We ran PBE on Al4B4P5As3 [P3m1] and found that its unit cell dimension a is 3.583 Å, its c-axis lattice parameter is 24.40 Å, its theoretical density is 3.249 g cm⁻³ and its mean NN distance is 2.170 Å.

When cubic Ti<sub>3</sub>NbC<sub>4</sub> [P-43m] is calculated with LDA, the unit cell dimension a is 4.677 Å, the theoretical density is 4.618 g cm⁻³, the mean NN distance is 2.023 Å, the shortest Ti–X distance (X in the first shell) is 2.021 Å and the distance from titanium to the furthest atom in its first coordination sphere is 2.021 Å.

We ran PBE+D3(BJ) on 2H-SnS2 [P-3m1] and found that its unit cell dimension a is 3.669 Å, its c-axis lattice parameter is 5.806 Å, its theoretical density is 4.484 g cm⁻³, its mean NN distance is 2.583 Å, its shortest Sn–X distance (X in the first shell) is 2.583 Å and its distance from tin to the furthest atom in its first coordination sphere is 2.583 Å. Experimentally, SnS2 (P-3m1) has a = 3.648, c = 5.899 Å (hexagonal) and a density of 4.5 g/cm³ (288 to 298 K).

We ran PBE on CuAu-ordered Ga<sub>0.5</sub>Al<sub>0.5</sub>N (-1% biaxial strain in the (110) plane) and found that its unit cell dimension a is 3.168 Å, its c-axis lattice parameter is 4.418 Å, its theoretical density is 4.671 g cm⁻³, its mean NN distance is 1.916 Å, its shortest Ga–X distance (X in the first shell) is 1.962 Å and its distance from gallium to the furthest atom in its first coordination sphere is 1.962 Å.

We ran PBEsol on orthorhombic FeGeSi [Fmmm] (-1.5% biaxial strain in the (001) plane) and found that its unit cell dimension a is 4.715 Å, its cell length b is 7.874 Å, its c-axis lattice parameter is 8.146 Å, its theoretical density is 6.877 g cm⁻³, its mean NN distance is 2.414 Å and its shortest Ge–X distance (X in the first shell) is 2.463 Å.

We ran PBEsol on Li2CuBi [Fm-3m] (at 12 GPa) and found that its unit cell dimension a is 6.038 Å, its theoretical density is 8.642 g cm⁻³, its mean NN distance is 2.615 Å, its shortest Li–X distance (X in the first shell) is 2.615 Å, its distance from lithium to the furthest atom in its first coordination sphere is 2.615 Å and its (V − V<sub>0</sub>)/V<sub>0</sub> is -16.25 %.

When tetragonal MnCo<sub>4</sub>Ni<sub>3</sub> [P-4m2] (+2% uniaxial strain along [001]) is calculated with PBE, the unit cell dimension a is 3.529 Å, the c-axis lattice parameter is 7.191 Å, the theoretical density is 8.654 g cm⁻³, the mean NN distance is 2.484 Å, the shortest Mn–X distance (X in the first shell) is 2.496 Å and the distance from manganese to the furthest atom in its first coordination sphere is 2.562 Å.

When orthorhombic ordered Sn<sub>0.4</sub>Ge<sub>0.3</sub>Si<sub>0.3</sub> [Imm2] is calculated with PBE, the unit cell dimension a is 4.242 Å, the cell length b is 4.269 Å, the c-axis lattice parameter is 30.32 Å, the theoretical density is 4.699 g cm⁻³, the mean NN distance is 2.567 Å and the shortest Si–X distance (X in the first shell) is 2.497 Å.

We ran rev-vdW-DF2 on Mg2CuGeO4 [Cm] and found that its unit cell dimension a is 4.267 Å, its cell length b is 4.185 Å, its c-axis lattice parameter is 9.545 Å, its theoretical density is 4.963 g cm⁻³, its mean NN distance is 2.023 Å and its conventional unit cell angle β is 102.4 deg.

We ran LDA on monoclinic ordered InP<sub>0.25</sub>As<sub>0.5</sub>Sb<sub>0.25</sub> [Pm] and found that its unit cell dimension a is 6.082 Å, its cell length b is 4.304 Å, its c-axis lattice parameter is 8.634 Å, its theoretical density is 5.598 g cm⁻³, its mean NN distance is 2.599 Å and its conventional unit cell angle β is 90.03 deg.

We ran PBE on Co2Pt3PdNi2 [Pmm2] (-2% biaxial strain in the (100) plane) and found that its unit cell dimension a is 3.835 Å, its cell length b is 3.744 Å, its c-axis lattice parameter is 7.353 Å, its theoretical density is 14.58 g cm⁻³, its mean NN distance is 2.581 Å and its shortest Pd–X distance (X in the first shell) is 2.611 Å.

We ran rev-vdW-DF2 on tetragonal PbSnO<sub>2</sub> [P4mm] and found that its unit cell dimension a is 3.921 Å, its c-axis lattice parameter is 4.938 Å, its theoretical density is 7.830 g cm⁻³, its mean NN distance is 2.259 Å, its shortest Pb–X distance (X in the first shell) is 2.360 Å and its distance from lead to the furthest atom in its first coordination sphere is 2.360 Å.